DFT results

Experiment gives AgInSe2 (I-42d) a formation enthalpy of -241.8 kJ/mol. Within HSE06, orthorhombic silver indium selenide is found to have a formation energy of -0.5 eV per atom.
LuPdAl (space group P-62m, No. 189) was studied in MACE-MPA-0 (machine-learned potential) (remark: doubtful: it relaxed to a cell whose proportions differ from the given one's by over 8%), where its formation energy equals -0.9 eV per atom.
Measurements on MnAl (phase not stated) find a formation enthalpy of -43.4 kJ/mol. Within r2SCAN, manganese aluminum (space group Pmma, No. 51) is found to have a formation energy of -0.3 eV per atom.
Rb2YScS4 (space group P-3m1, No. 164) was studied in r2SCAN, where its formation energy equals -2.1 eV per atom.